First-principles data

Ti2N (dititanium nitride) (space group P4_2/mnm), Cr-for-Ti substitution | PBEsol on r2SCAN geometries (remark: not checked against measurements) | solution energy (against bulk Cr and bulk Ti) 1.54 eV
Nb (columbium) (space group Im-3m), Ag substitutional | optB86b-vdW on r2SCAN geometries (remark: not checked against measurements) | solution energy (against bulk Ag) 0.45 eV
Ni3Si (trinickel silicide) (space group Pm-3m), In-for-Si substitution, Δμ_i ≤ 0 and vacancy E_f ≥ 0 as the only bounds on the rich limits, no limits from other compounds | PBEsol on r2SCAN geometries (remark: not checked against measurements) | solution energy (Ni-rich, In from bulk In) 0.08 eV | solution energy (Si-rich, In from bulk In) 2.20 eV
Mo2C (molybdenum hemicarbide) (space group Pbcn), S interstitial, lowest-energy site, S referenced to H2S with H2 as by-product | RPBE on rescaled r2SCAN geometries (remark: not checked against measurements; the lowest interstitial has a host atom off its site, which may take a high barrier to reach; in the undisturbed crystal it would dissolve less, bind to vacancies more strongly and perhaps move faster) | solution energy (without zero-point energy) 3.41 eV | solution energy (with zero-point energy from r2SCAN) 3.35 eV
AuAl2 (space group Fm-3m), Ge on Al's site | r²SCAN (remark: not checked against measurements) | solution energy (against bulk Ge and bulk Al) 1.01 eV
Ta4N5 (space group I4/m), Fe-for-Ta substitution, Δμ_i ≤ 0 and vacancy E_f ≥ 0 as the only bounds on the rich limits, no limits from other compounds | optB86b-vdW on r2SCAN geometries (remark: not checked against measurements) | solution energy (Ta-rich, Fe from bulk Fe) 2.89 eV | solution energy (N-rich, Fe from bulk Fe) 0.33 eV
an extra Mn atom in amorphous InGaZnO4, charge +4, Fermi level at mid-gap, mean over cells' lowest sites | PBEsol on r2SCAN geometries (remark: not checked against measurements; a learned potential made the glass) | solution energy (against bulk Mn) -3.45 eV | solution energy (against a free Mn atom) -8.00 eV
an extra Ir atom in amorphous GeSe, charge 0, mean over cells' lowest sites | r²SCAN (remark: not checked against measurements; a learned potential made the glass; charge or spin leaves the guest in some cells; an electronic state is unsure) | solution energy (against bulk Ir) -0.65 eV | solution energy (against a free Ir atom) -7.75 eV
Ni atom dissolved interstitially in amorphous As2Se3, charge q = -1, E_F − E_VBM = E_g/2, mean of the per-cell minimum-energy sites | r²SCAN (remark: not checked against measurements; a learned potential made the glass; the guest binds to a flaw of the glass in some cells) | solution energy (against bulk Ni) -0.10 eV | solution energy (against a free Ni atom) -4.70 eV
NbN (niobium(III) nitride) (space group P-6m2), Ta-for-Nb substitution | optB86b-vdW on r2SCAN geometries (remark: not checked against measurements) | solution energy (against bulk Ta and bulk Nb) -0.02 eV
an extra Ni atom in borosilicate glass with four B to 15 Si, charge -1, Fermi level at mid-gap, mean over cells' lowest sites | r²SCAN (remark: not checked against measurements; the glass is a bond-switching model) | solution energy (against bulk Ni) 4.45 eV | solution energy (against a free Ni atom) -0.14 eV
Ta5N6 (space group P6_3/mcm), W interstitial | r²SCAN (remark: not checked against measurements; the ideal crystal is unstable in this method) | solution energy (against bulk W) 3.55 eV